DFT results

r2SCAN predicts that Pd4 Si4 Sr1 in P4_2/nmc, No. 137 has a volume-specific absorption cross-section σ_abs/V of a small sphere in H₂O (400–700 nm) of 17 μm²/μm³ and a volume-specific absorption cross-section σ_abs/V of a small sphere in H₂O (700–1350 nm) of 5.4 μm²/μm³. r2SCAN predicts that Al1 Mg1 N1 O1 in Pca2_1, No. 29 has a VB1–VB2 splitting of 0.29 eV.